Calculated properties

According to r2SCAN on HSE06 geometries, the (Ge_Al + Zr_Al) complex in wurtzite aluminum nitride in P63mc, no. 186 (charge +1, spin 1/2, about Cs symmetry, nucleus: Ge with 4 N at 1.85 to 1.89 Å, part of the defect, 3.35 Å from the atom with the most spin) (remark: this charge is never the stable one; the isotropic part lacks core polarization) has an isotropic ⁷³Ge hyperfine coupling a of -61.3 MHz and an axial ⁷³Ge hyperfine coupling b (A∥ = a + 2b) of -1.19 MHz.